Computed values

hexagonal niobium carbide (NbC) [P63/mmc]
functional: HSEsol
DOS near E_F (about ±0.4 eV): 0.320 states/eV per atom

monoclinic La6GeBi2Te3 [C2/m], neutral germanium on the tellurium site (site 2 of 2), 36-atom simulation cell
functional: r2SCAN
DOS near E_F (about ±0.4 eV): 0.323 states/eV per atom

hexagonal barium aluminum germanide (BaAlGe) [P-6m2], neutral germanium on the aluminum site, 24-atom simulation cell
functional: PBEsol
DOS near E_F (about ±0.4 eV): 0.507 states/eV per atom

hexagonal W2Cr2CN3 [P-6m2], molybdenum on the tungsten site, doped with 25% molybdenum
functional: BEEF-vdW
DOS near E_F (about ±0.4 eV): 0.592 states/eV per atom